When a neutral As-on-Zn antisite in LaAuZnAs2 (space group P3m1) (45-atom cell, from the pure elements) is calculated with r²SCAN, the formation energy is 1.8 eV.
When the (11-20) face of ScPo (space group No. 194) (film thickness 6.0 Å) is calculated with r²SCAN, the mean distance to the nearest neighbour is 2.911 Å, the distance between the film's outermost nuclei is 4.700 Å and the shortest distance between two atoms is 2.837 Å.
We ran PBEsol on RbHg (space group No. 2) and found that its volume is 41 Å³/atom.
When the (11-20) face of RuPtAl4 (space group No. 166) (film thickness 8.3 Å) is calculated with r²SCAN, the work function is 4.5 eV.
When S substituting for P in Y2Pt6P (space group C2/m) (25% S) is calculated with TM, the density of states within about 0.4 eV of the Fermi level is 0.405 states/eV per atom.
We ran PET-OMAD-S (machine-learned potential) on ordered AlIn1.5Ga0.5NAs2 (space group No. 8) and found that its shear modulus (Hill average) is 24.63 GPa, its Young's modulus (Hill average) is 66.07 GPa, its highest zone-centre vibration of the computed cell is 537.2 cm⁻¹, its Poisson's ratio (Hill average) is 0.341, its Vickers hardness (empirical estimate) is 3.720 GPa and its longitudinal speed of sound in a polycrystal is 4.362 km/s.
When the (001) surface of Fe3Ni8 (space group C2/m) (8.6 Å film) is calculated with r²SCAN, the work function is 4.3 eV.
When the (110) face of Ba2P (space group No. 227) (film thickness 11.6 Å) is calculated with r²SCAN, the surface energy is 0.5 J/m2.
We ran PBEsol on a neutral S-site vacancy (site 5 of 5) in ordered HfSnS2.5Se1.5 (space group No. 156) (48 atoms per supercell, pure elements as reference) (remark: doubtful: it includes the strain energy of another functional's geometry) and found that its formation energy is 4.3 eV.
We ran WC on a neutral Ni-on-Li antisite in LiNiF3 (space group R-3) (40-atom cell, from the pure elements) (remark: doubtful: it includes the strain energy of another functional's geometry) and found that its formation energy is 5.2 eV.
We ran r2SCAN+D3(BJ)-ATM on a neutral O-site vacancy (site 9 of 9) in YZr4O9 (space group No. 1) (simulation box of 28 atoms) and found that its density of states within about 0.4 eV of the Fermi level is 0.112 states/eV per atom.
When a neutral Ir vacancy (site 2 of 3) in Ir5GaAl4 (space group P4/mmm) (40-atom cell) is calculated with EV93, the density of states within about 0.4 eV of the Fermi level is 0.235 states/eV per atom.
When an In-on-Bi substitution (next to 8 Bi and 4 Sr) in ordered Sr0.5Ca0.5Bi3 (space group No. 123) (site fraction 1/24) is calculated with HISS (remark: doubtful), the density of states within about 0.4 eV of the Fermi level is 0.435 states/eV per atom.
We ran HSE06 on Cu substituting for Ru in Nb6RuIn (space group Pm-3) (1 in 4) and found that its density of states within about 0.4 eV of the Fermi level is 0.696 states/eV per atom.
We ran HSE06 on the (100) surface of YAuCuSi2 (space group I-4m2) (6.1 Å film) (remark: doubtful) and found that its density of states within about 0.2 eV of the Fermi level is 0.351 states/eV per atom.
We ran PBEsol on CaBiSbO4 (space group C2/m) and found that its electron effective mass is 0.62 m_e.